{"formula": "Pnnm InS(010) on Pnma SnS(100)", "xc": "r2SCAN+rVV10 with HSE06 band edges", "valence offset (film less substrate) [eV]": 0.217, "conduction offset (film less substrate) [eV]": 0.876}
{"formula": "Y4In2O", "sg": "I4/mmm", "xc": "r²SCAN", "remark": "the crystal is unstable", "energy given off on taking up solid Al [eV per Al atom]": 1.91}
{"formula": "Si0.875Ge0.125/Si0.71875Ge0.15625Sn0.125 on Si(001)", "xc": "HSE06 with spin–orbit coupling", "electron barrier from the first layer into the second [eV]": -0.0148, "hole barrier from the first layer into the second [eV]": -0.480, "calculated first layer's gap [eV]": 1.02, "calculated second layer's gap [eV]": 0.527}
{"formula": "Zr2Si/SiGe (001) contact", "xc": "r²SCAN", "interface energy [J/m²]": 0.913}
{"formula": "Hf3Ga/amorphous HfO2 interface", "xc": "r²SCAN", "remark": "a learned potential made the glass", "work function of the parted electrode [eV]": 3.56, "unrelaxed work of separation [J/m²]": 3.64}
{"formula": "trigonal Ge2Sb2Te5 (0001)/cubic GaP (110) junction", "xc": "r2SCAN+rVV10", "work of separation [J/m²]": 0.319, "shortest distance across [Å]": 3.03, "interface dipole [eV]": -0.402}
{"formula": "cubic K2O (110)/tetragonal MgF2 (110) junction, coincidence cell 2", "xc": "r2SCAN+rVV10", "work of separation [J/m²]": 1.20, "shortest distance across [Å]": 1.99, "interface dipole [eV]": -4.16}
{"formula": "TiMo5", "sg": "C2/m", "case": "(10-1) surface", "xc": "r²SCAN", "surface energy [J/m2]": 3.13}
{"formula": "rhombohedral MoS2 (0001)/orthorhombic BaAu2P4 (111) junction, coincidence cell 2", "xc": "r2SCAN+rVV10", "work of separation [J/m²]": 0.688, "shortest distance across [Å]": 2.33, "interface dipole [eV]": 0.933}
{"formula": "hexagonal BaAgP (0001)/tetragonal Sm2O2Te (101) heterostructure, coincidence cell 3", "xc": "r2SCAN+rVV10 with HSE06 band edges", "remark": "4f levels left out", "valence offset (film less substrate) [eV]": 1.20, "conduction offset (film less substrate) [eV]": -0.0929}
{"formula": "tetragonal Cu2ZnGeSe4 (101)/cubic CdSe (110) junction", "xc": "r2SCAN+rVV10", "work of separation [J/m²]": 0.686, "shortest distance across [Å]": 2.31, "interface dipole [eV]": 0.250}
{"formula": "In0.4375Al0.125Ga0.4375As/In0.25Ga0.75As0.8125P0.1875 on GaAs(001)", "xc": "HSE06 with spin–orbit coupling", "electron barrier from the first layer into the second [eV]": 0.0685, "hole barrier from the first layer into the second [eV]": 0.0952, "calculated first layer's gap [eV]": 1.00, "calculated second layer's gap [eV]": 1.17}
{"formula": "Y/GaSb (001) contact", "xc": "r2SCAN with HSE06 band edges", "remark": "this method failed a lab check: a barrier's change between two contacts on one III–V crystal; this method failed a lab check: a barrier's change between two nitrides or other such compounds on Si or Ge", "electron barrier [eV]": -0.000589, "hole barrier [eV]": 0.538}
{"formula": "orthorhombic Ag3PS4 (100)/tetragonal Ca4Sb2O (001) junction", "xc": "r2SCAN+rVV10", "work of separation [J/m²]": 0.790, "shortest distance across [Å]": 2.65, "interface dipole [eV]": -0.220}
{"formula": "face-centered cubic Pt (100)/tetragonal In2S3 (001)", "xc": "r2SCAN+rVV10 with HSE06 band edges", "remark": "this method failed a lab check: a barrier's change between two metals on one substrate", "electron barrier [eV]": -0.0487, "hole barrier [eV]": 1.98}
{"formula": "ML α-In2Se3 (tetrahedral In down)/CoSi2 (111) interface", "xc": "r2SCAN+rVV10 with HSE06 band edges", "remark": "this method failed a lab check: a barrier's change between two contacts, against spectra", "electron barrier [eV]": 0.661, "hole barrier [eV]": 0.877}